First-principles data

Compound & Theory & Result \\
\hline
interface of In$_{x}$Al$_{1-x}$P (x = 0.625) with In$_{0.375}$Ga$_{0.625}$As$_{0.9375}$P$_{0.0625}$ on In$_{0.375}$Ga$_{0.625}$As(001) & HSE06+SOC & conduction-band offset (In$_{0.375}$Ga$_{0.625}$As$_{0.9375}$P$_{0.0625}$ minus In$_{0.625}$Al$_{0.375}$P) -0.728 eV; valence-band offset (In$_{0.625}$Al$_{0.375}$P minus In$_{0.375}$Ga$_{0.625}$As$_{0.9375}$P$_{0.0625}$) -0.567 eV; calculated E$_{g}$(In$_{0.625}$Al$_{0.375}$P) 2.08 eV; calculated E$_{g}$(In$_{0.375}$Ga$_{0.625}$As$_{0.9375}$P$_{0.0625}$) 0.790 eV \\
interface of GaAs$_{1-x}$Sb$_{x}$ (x = 0.25) with Al$_{0.25}$Ga$_{0.75}$As$_{0.625}$Sb$_{0.375}$ on GaAs(001) & HSE06+SOC & conduction-band offset (Al$_{0.25}$Ga$_{0.75}$As$_{0.625}$Sb$_{0.375}$ minus GaAs$_{0.75}$Sb$_{0.25}$) 0.279 eV; valence-band offset (GaAs$_{0.75}$Sb$_{0.25}$ minus Al$_{0.25}$Ga$_{0.75}$As$_{0.625}$Sb$_{0.375}$) -0.0405 eV; calculated E$_{g}$(GaAs$_{0.75}$Sb$_{0.25}$) 0.941 eV; calculated E$_{g}$(Al$_{0.25}$Ga$_{0.75}$As$_{0.625}$Sb$_{0.375}$) 1.18 eV \\
AlN/Al0.5625Ga0.4375N on GaN(0001) & HSE06+SOC & conduction-band offset (Al$_{0.5625}$Ga$_{0.4375}$N minus AlN) -0.720 eV; calculated E$_{g}$(AlN) 5.08 eV; calculated E$_{g}$(Al$_{0.5625}$Ga$_{0.4375}$N) 4.22 eV \\
Si0.625Ge0.34375Sn0.03125/Si0.90625Sn0.09375 on Si(001) & HSE06+SOC & conduction-band offset (Si$_{0.90625}$Sn$_{0.09375}$ minus Si$_{0.625}$Ge$_{0.34375}$Sn$_{0.03125}$) -0.133 eV; valence-band offset (Si$_{0.625}$Ge$_{0.34375}$Sn$_{0.03125}$ minus Si$_{0.90625}$Sn$_{0.09375}$) 0.0734 eV; calculated E$_{g}$(Si$_{0.625}$Ge$_{0.34375}$Sn$_{0.03125}$) 0.753 eV; calculated E$_{g}$(Si$_{0.90625}$Sn$_{0.09375}$) 0.693 eV \\